Task: estimate the PET-OMat-S+D3(BJ) (machine-learned potential) result for Hf2SSe3 (space group P3m1) (-3% biaxial strain in the (0001) plane).
Answer: energy relative to the unstrained cell 18.75 meV/atom and mean in-plane stress, positive in tension -4.351 GPa

Task: estimate the DFT-r2SCAN result for Cr2Ge4SeTe5 (space group C2/m).
Answer: magnetic moment 0.67 μB per atom

Task: estimate the r²SCAN+D3(BJ) result for 1T-silicon ditelluride (uniaxial [1-100] strain of +2.4%).
Answer: volume 28.0 Å³ per atom

Task: estimate the PBEsol+SOC result for Ag1 Eu1 F1 Te1 (space group P4/nmm).
Answer: magnetic moment 1.74 μB per atom